{"formula": "intermetallic ZrTiIr₄Cu₂", "sg": "P4/mmm", "case": "+2% biaxial strain parallel to (100)", "xc": "DFT-PBEsol", "density of electronic states g(E) within roughly 0.4 eV on either side of the Fermi level [states/eV per atom]": 0.716, "energy difference ΔE with respect to the unstrained lattice [meV per atom]": 10.68, "direction-averaged in-plane stress σip (positive for tension) [GPa]": 6.272}
{"formula": "Fe8Co4SnGe3", "sg": "P-43m", "xc": "DFT-HSE06", "enthalpy of formation [eV/atom]": -0.07}
{"formula": "AgGaSe₂O₈", "sg": "C2/m", "case": "ε_[001] = +1.2%, uniaxial", "xc": "HSE12s", "calculated Eg [eV]": 3.74}
{"formula": "intermetallic HfSc₂Pt₂Ag₃", "sg": "Amm2", "case": "external pressure of 20 GPa", "xc": "DFT-r2SCAN", "unit-cell parameter a [Å]": 3.076, "lattice constant b [Å]": 12.23, "c-axis lattice parameter [Å]": 7.059, "calculated density [g/cc]": 12.28, "average nearest-neighbor distance ⟨dNN⟩ [Å]": 2.673, "minimum distance from Hf to its nearest neighbors [Å]": 2.645}
{"formula": "intermetallic La₅Cd₂Sn", "sg": "I4/mcm", "case": "-1.2% biaxial strain parallel to (001)", "xc": "PET-OMat-S (machine-learned potential)", "energy difference ΔE with respect to the unstrained lattice [meV per atom]": 1.127, "direction-averaged in-plane stress σip (positive for tension) [GPa]": -0.440}
{"formula": "YCrB4", "sg": "Cmmm", "xc": "revTPSS", "calculated Eg [eV]": 0.00, "experiment": "YCrB4 (phase not stated): band gap 0.17 eV (300 to 1100 K, from exp(Eg/2kT) fit, resistivity vs temperature)"}
{"formula": "Zn2Cd2S2SeTe", "sg": "Aem2", "xc": "PBEsol+D3(BJ)", "enthalpy of formation [eV/atom]": -0.55}
{"formula": "intermetallic Sc₄CoPt₂Pd", "sg": "R3̄m", "xc": "DFT-r2SCAN", "enthalpy of formation [eV/atom]": -0.97}